Simulation summary

Q: What does r²SCAN on HSE06 geometries give for a Co-for-Si substitution in 3C-carborundum (3C polytype, charge -2, spin 3/2, about Td symmetry, nucleus: C with 4 Si at 1.87 to 1.90 Å, 4.77 Å from the atom with the most spin, mean of 12 alike)?
A: The spin density integrated over the atom's Voronoi cell is 0.010 electrons.

Q: What does r²SCAN on r²SCAN+rVV10 geometries give for the reaction Sn-O + HBr → Sn-Br + H-O of one molecule with one Sn-O bond in amorphous SnO2 network (average of 3 typical bonds) (remark: the same calculation in r2SCAN+rVV10 missed its lab check on reaction energies; a learned potential made the glass; the search is unsure in glasses with a metal; many such bonds gave no path; at some sites it includes a lasting rearrangement of the glass)?
A: The energy of reaction from the separated gas molecule and glass, negative when energetically favored is 2.74 eV.

Q: What does RPBE give for an isolated Co adatom on Mo(110) with 25% Ir in the top layer (remark: the same calculation in r2SCAN+rVV10 missed its lab check on metal adatoms; the added element's arrangement is assumed)?
A: The Eb of the adatom relative to the free atom (negative = bound) is -3.936 eV.

Task: estimate the optB86b-vdW result for AbC CaB-stacked SnSSe on ZrSe2, with SnSSe ordered S-Sn-Se from the bottom (registry given bottom first, anions in caps, strained to a shared lattice constant a) (remark: not checked against measurements; rough, as the gap is nearly or fully closed).
Answer: Δφ (electrostatic potential in vacuum, above minus below) 374.4 mV

Task: estimate the LAK + defect scattering theory result for a pair made of an Al-site vacancy and an O interstitial in Cu2Al3 (space group No. 164) (V_Al at Wyckoff 2d) (remark: not checked against measurements; only metastable, as the same atoms are lower as a pair).
Answer: orientationally averaged specific residual resistivity (dilute limit) 32.7 μΩ cm per at.%

Q: What does transition-state theory on r²SCAN+rVV10 give for the reaction N-SiH(NH2)2* + NH3 → N-Si(NH2)3* + H2 (co-reactant's ligand exchange; following N-H* + SiH2Cl2 → N-SiH2Cl* + HCl and then N-SiH2Cl* + NH3 → N-SiH2(NH2)* + HCl and then N-SiH2(NH2)* + NH3 → N-SiH(NH2)2* + H2; the grafted Si is bonded to one NH of the surface) on (0001) face of β-Si3N4 bearing 6.0 NH2 and 6.0 NH per 100 Å² (in-plane supercell area of 1.50 nm²) (remark: this method missed its lab check on barriers; a higher saddle may lie on the way)?
A: The log10 reaction rate (s⁻¹ per free site, from the gas, 1 Torr, 100 °C) is -14.8, the log10 reaction rate (s⁻¹ per free site, from the gas, 1 Torr, 200 °C) is -11.3, the log10 reaction rate (s⁻¹ per free site, from the gas, 1 Torr, 300 °C) is -9.0, the log10 reaction rate (s⁻¹ per free site, from the gas, 1 Torr, 400 °C) is -7.4, the log10 of the first-order rate constant in s⁻¹ for barrier crossing from the adsorbed state at 100 °C is -10.0 and the log10 of the first-order rate constant in s⁻¹ for barrier crossing from the adsorbed state at 200 °C is -5.6.

Task: estimate the HSE result for the Ge interstitial near the interface between HfO2/SiO2 and Si0.75Ge0.25(001) strained to Si (2.3 Å into the amorphous SiO2 from interface 4, the lower (001) face of Si0.75Ge0.25 against SiO2, bonded to 3 O at charge +2, bonded to 1 H + 1 O + 1 Si at charge 0) (remark: one site in one model).
Answer: M_tot (spin) for charge state +1 1 μB, shortest bond length of the Ge atom, to O, charge state +1 1.873 Å, atomic charge of Ge in the intrinsic atomic orbital basis, charge state +1 0.54 e and maximum Hirshfeld spin moment on a single atom (Ge), charge state +1 0.55 μB

Q: What does LAK on r²SCAN geometries give for an O atom (bonded to 2 In and 1 Ga; 2.66 Å from the defect) at interstitial H (charge -1; as H on metal; nearest metals Ga at 1.6 Å, Ga at 1.8 Å, Ga at 2.8 Å, In at 3.0 Å and Ga at 3.2 Å) in a-In–Ga–Zn–O with cation ratio In:Ga:Zn = 1:2:1 (remark: such values missed their lab check; a learned potential made the glass; usually not the lowest form at this charge)?
A: The electric quadrupole coupling constant C_Q of the O-17 nucleus is 3.66 MHz.